DFT results

We ran r2SCAN shifted to the HSE06 gap on rhombohedral ZnP2N4 (R-3) and found that its refractive index at 589 nm (across c) is 2.05 and its refractive index at 589 nm (along c) is 2.08.
When LiNiAmF6 (P-31c) is calculated with r2SCAN+U shifted to the HSE06 gap, the refractive index at 589 nm (across c) is 1.53 and the refractive index at 589 nm (along c) is 1.54.
We ran r2SCAN shifted to the HSE06 gap on KNaPtF6 (P312) and found that its refractive index at 589 nm (across c) is 1.50 and its refractive index at 589 nm (along c) is 1.48.
We ran r2SCAN+U+rVV10 shifted to the HSE06 gap on triclinic CoSeO4·5H2O (P-1) and found that its refractive index at 589 nm (at 30° from c) is 1.61, its refractive index at 589 nm (at 51° from a) is 1.62 and its refractive index at 589 nm (at 48° from b) is 1.63.
We ran r2SCAN+rVV10 shifted to the HSE06 gap on Cs2MnSiS4 (Fddd) and found that its refractive index at 589 nm (along a) is 2.05, its refractive index at 589 nm (along b) is 1.94 and its refractive index at 589 nm (along c) is 1.93.
When YbTaO4 (P2/c) is calculated with r2SCAN shifted to the HSE06 gap, the refractive index at 589 nm (at 15° from c) is 1.93, the refractive index at 589 nm (along b) is 1.96 and the refractive index at 589 nm (at 22° from a) is 2.02.
When rhombohedral PtSe2 (R-3m) is calculated with r2SCAN+rVV10 shifted to the HSE06 gap, the refractive index at 589 nm (across c) is 4.84 and the refractive index at 589 nm (along c) is 3.26.
We ran r2SCAN+U shifted to the HSE06 gap on monoclinic SnNiK2O4 (C2) and found that its refractive index at 589 nm (along b) is 1.83, its refractive index at 589 nm (at 7° from a) is 1.84 and its refractive index at 589 nm (nearly perpendicular to the ab plane) is 1.91.
We ran r2SCAN shifted to the HSE06 gap on orthorhombic TaSrO2N (Pmn2_1) and found that its refractive index at 589 nm (along a) is 2.26, its refractive index at 589 nm (along b) is 2.54 and its refractive index at 589 nm (along c) is 2.89.
We ran r2SCAN+rVV10 shifted to the HSE06 gap on triclinic C5H11O6P (P-1) and found that its refractive index at 589 nm (at 42° from a) is 1.52, its refractive index at 589 nm (at 23° from c) is 1.53 and its refractive index at 589 nm (at 32° from b) is 1.58.
We ran r2SCAN shifted to the HSE06 gap on YMgAlS4 (Imma) and found that its refractive index at 589 nm (along a) is 2.40, its refractive index at 589 nm (along b) is 2.41 and its refractive index at 589 nm (along c) is 2.39.
When monoclinic RuP3O9 (P2_1/c) is calculated with r2SCAN shifted to the HSE06 gap, the refractive index at 589 nm (along b) is 1.64, the refractive index at 589 nm (at 50° from a) is 1.64 and the refractive index at 589 nm (at 33° from c) is 1.71.